DFT results

Calculations on rhombohedral alumina (R3m) (+1.2% biaxial strain in the (10-10) plane) with r²SCAN yield an energy difference ΔE with respect to the unstrained lattice of 2.783 meV atom⁻¹ and a mean in-plane stress σ∥ (positive = tensile) of 4.418 GPa. With GGA-PBEsol, we obtain for antifluorite potassium sulfide (+2% uniaxial strain along [111]) an energy difference ΔE with respect to the unstrained lattice of 0.891 meV atom⁻¹ and a σ (uniaxial, tension positive) of 0.457 GPa. With r2SCAN+rVV10, we obtain for rhombohedral silicon phosphide (R-3m) (+1% biaxial strain in the (0001) plane) an energy difference ΔE with respect to the unstrained lattice of 2.685 meV atom⁻¹ and a mean in-plane stress σ∥ (positive = tensile) of 2.091 GPa. Calculations on orthorhombic Mg3SSe2 (Immm) (-2% biaxial strain in the (001) plane) with SOGGA11 yield an energy difference ΔE with respect to the unstrained lattice of 7.580 meV atom⁻¹ and a mean in-plane stress σ∥ (positive = tensile) of -3.109 GPa. Calculations on tetragonal ordered AlAs0.8Sb0.2 (I-4) (+1.6% uniaxial strain along [001]) with r²SCAN yield an energy difference ΔE with respect to the unstrained lattice of 1.489 meV atom⁻¹ and a σ (uniaxial, tension positive) of 1.263 GPa. With r²SCAN, we obtain for rhombohedral ordered Sn0.25Si0.75 (R-3m) (-3% biaxial strain in the (0001) plane) an energy difference ΔE with respect to the unstrained lattice of 24.68 meV atom⁻¹ and a mean in-plane stress σ∥ (positive = tensile) of -5.684 GPa. With HSE, we obtain for In3GaPSb3 (Pm) (+3% shear strain between [001] and [010]) an energy difference ΔE with respect to the unstrained lattice of 2.687 meV atom⁻¹ and a shear stress σs of 0.883 GPa. Calculations on tetragonal Al4Ir6TaV (I4/mmm) (+2.4% uniaxial strain along [001]) with SevenNet-0 (machine-learned potential) yield an energy difference ΔE with respect to the unstrained lattice of 2.431 meV atom⁻¹ and a σ (uniaxial, tension positive) of 2.453 GPa. Calculations on trigonal BrCoO6Sr (P312) (-1% uniaxial strain along [0001]) with r²SCAN yield an energy difference ΔE with respect to the unstrained lattice of 0.524 meV atom⁻¹ and a σ (uniaxial, tension positive) of -1.353 GPa. Calculations on Bi2O2S (P-3m1) (+2% biaxial strain in the (0001) plane, other dimensions held) with r²SCAN yield an energy difference ΔE with respect to the unstrained lattice of 9.400 meV atom⁻¹ and a mean in-plane stress σ∥ (positive = tensile) of 4.145 GPa. With r2SCAN+SOC, we obtain for monoclinic ordered CsK1.5Na0.5H2F (C2) (+1.5% biaxial strain in the (001) plane) an energy difference ΔE with respect to the unstrained lattice of 0.964 meV atom⁻¹ and a mean in-plane stress σ∥ (positive = tensile) of 0.432 GPa. Calculations on orthorhombic ordered In0.5Ga0.5BN2 (Amm2) (+2.4% uniaxial strain along [010]) with r2SCAN+D3(BJ)-ATM yield an energy difference ΔE with respect to the unstrained lattice of 4.950 meV atom⁻¹ and a σ (uniaxial, tension positive) of 6.879 GPa. Calculations on 1T-HfSe2 (P-3m1) (-3.6% biaxial strain in the (0001) plane, other dimensions held) with LDA yield an energy difference ΔE with respect to the unstrained lattice of 29.14 meV atom⁻¹ and a mean in-plane stress σ∥ (positive = tensile) of -5.648 GPa. With r2SCAN+D3(BJ), we obtain for rhombohedral GeSbSe3 (R-3) (-0.5% uniaxial strain along [1-100]) an energy difference ΔE with respect to the unstrained lattice of 0.126 meV atom⁻¹ and a σ (uniaxial, tension positive) of -0.308 GPa. With SevenNet-l3i5 (machine-learned potential), we obtain for orthorhombic AsIn5NP3 (Imm2) (-2% uniaxial strain along [100]) an energy difference ΔE with respect to the unstrained lattice of 2.536 meV atom⁻¹ and a σ (uniaxial, tension positive) of -1.643 GPa. With GGA-PBEsol, we obtain for trigonal CV2 (P-3m1) (+2.4% uniaxial strain along [11-20]) (remark: doubtful: a reported test of magnetic order or of stability may not show what is said of it) an energy difference ΔE with respect to the unstrained lattice of -1.640 meV atom⁻¹. With r2SCAN+D3(BJ), we obtain for orthorhombic Cu2HgSe2Te2Zr (Fmm2) (+2% biaxial strain in the (100) plane, other dimensions held) an energy difference ΔE with respect to the unstrained lattice of 8.331 meV atom⁻¹ and a mean in-plane stress σ∥ (positive = tensile) of 2.387 GPa. Calculations on zinc selenide (+1.5% uniaxial strain along [110]) with r²SCAN yield an energy difference ΔE with respect to the unstrained lattice of 1.210 meV atom⁻¹ and a σ (uniaxial, tension positive) of 1.185 GPa. With PET-OMat-S (machine-learned potential), we obtain for tetragonal Co2MgMn (P4/mmm) (-2.25% biaxial strain in the (001) plane, other dimensions held) an energy difference ΔE with respect to the unstrained lattice of 13.44 meV atom⁻¹ and a mean in-plane stress σ∥ (positive = tensile) of -7.639 GPa. With r²SCAN, we obtain for M-type lutetium tantalate (C2/c) (-1% uniaxial strain along [001]) an energy difference ΔE with respect to the unstrained lattice of 1.090 meV atom⁻¹ and a σ (uniaxial, tension positive) of -2.957 GPa. Calculations on alpha-silver gallium oxide (+3% uniaxial strain along [1-100], other dimensions held) with PET-OMAD-S+D3(BJ) (machine-learned potential) yield an energy difference ΔE with respect to the unstrained lattice of 7.479 meV atom⁻¹ and a σ (uniaxial, tension positive) of 6.651 GPa. Calculations on orthorhombic cesium nitrate (Pmmn) (-1% biaxial strain in the (100) plane) with GGA-PBEsol yield an energy difference ΔE with respect to the unstrained lattice of 0.556 meV atom⁻¹ and a mean in-plane stress σ∥ (positive = tensile) of -0.531 GPa. With PET-OMat-S+D3(BJ) (machine-learned potential), we obtain for monoclinic CuGa2LiS2Se2 (C2) (-1.2% biaxial strain in the (010) plane) an energy difference ΔE with respect to the unstrained lattice of 1.370 meV atom⁻¹ and a mean in-plane stress σ∥ (positive = tensile) of -0.881 GPa. With r²SCAN, we obtain for GeSi3 (P3m1) (+1.2% biaxial strain in the (0001) plane) an energy difference ΔE with respect to the unstrained lattice of 4.104 meV atom⁻¹ and a mean in-plane stress σ∥ (positive = tensile) of 2.662 GPa. With BLYP, we obtain for tetragonal LuSe8V2Y (I-4) (-0.75% biaxial strain in the (001) plane) an energy difference ΔE with respect to the unstrained lattice of 0.700 meV atom⁻¹ and a mean in-plane stress σ∥ (positive = tensile) of -0.592 GPa. Calculations on tetragonal La3MgY2 (P4/mmm) (-1.5% uniaxial strain along [110]) with MACE-MPA-0 (machine-learned potential) yield an energy difference ΔE with respect to the unstrained lattice of 0.710 meV atom⁻¹ and a σ (uniaxial, tension positive) of -0.434 GPa. Calculations on tetragonal FePdPt2 (P4/mmm) (-0.75% uniaxial strain along [110]) with EAM (force field) yield an energy difference ΔE with respect to the unstrained lattice of 0.522 meV atom⁻¹ and a σ (uniaxial, tension positive) of -1.630 GPa. Calculations on monoclinic tin sesquioxide (P2_1/c) (-2.25% biaxial strain in the (001) plane) with r2SCAN+D3(BJ) yield an energy difference ΔE with respect to the unstrained lattice of 10.06 meV atom⁻¹ and a mean in-plane stress σ∥ (positive = tensile) of -5.261 GPa. Calculations on orthorhombic magnesium metasilicate (Ibam) (+2.25% shear strain between [001] and [010]) with PET-OMat-S (machine-learned potential) yield an energy difference ΔE with respect to the unstrained lattice of 1.183 meV atom⁻¹ and a shear stress σs of 1.149 GPa. Calculations on orthorhombic Ag2CdS4Si (Pmn2_1) (-1.2% biaxial strain in the (010) plane) with r2SCAN+D3(BJ)+SOC yield an energy difference ΔE with respect to the unstrained lattice of 1.265 meV atom⁻¹ and a mean in-plane stress σ∥ (positive = tensile) of -0.754 GPa. Calculations on hexagonal diamond Si (P63/mmc) (-2% biaxial strain in the (11-20) plane) with SCAN yield an energy difference ΔE with respect to the unstrained lattice of 12.00 meV atom⁻¹ and a mean in-plane stress σ∥ (positive = tensile) of -4.863 GPa. Calculations on LaInO3 (P63/mmc) (-3% uniaxial strain along [11-20]) with r²SCAN yield an energy difference ΔE with respect to the unstrained lattice of 6.172 meV atom⁻¹ and a σ (uniaxial, tension positive) of -4.187 GPa.